Computed values

At the HSE06-D3(BJ)//r²SCAN+rVV10 level, the etch step (*Ge)GeH(OH)2 → *GeH + Ge(OH)2(g) (Ge(OH)2 leaving) on hydrogen-terminated germanium (111) with one Ge-H bond per top-layer atom (1.25 nm² cell) (remark: its k-points omit Γ, so the gap may be too wide) shows a position of the slab's lowest empty electronic level after the step and loss of any gaseous product (vacuum level set to zero) of -3.05 eV.

According to HSE06-D3(BJ)//r²SCAN+rVV10, the reaction Si-O-H* + SiCl4 → Si-O-SiCl3* + HCl (next cycle's ligand exchange; following O-H* + SiCl4 → O-SiCl3* + HCl and then O-SiCl3* + H2O → O-SiCl2(OH)* + HCl and then O-SiCl2(OH)* + H2O → O-SiCl(OH)2* + HCl and then O-SiCl(OH)2* + H2O → O-Si(OH)3* + HCl; the grafted Si is bonded to one O of the surface) on hydroxylated α-cristobalite SiO2(101) (single silanols, 4.9 OH/nm²) (1.63 nm² cell) has a position of the reacted slab's lowest empty electronic state relative to E_vac after release of any product gas of -1.63 eV.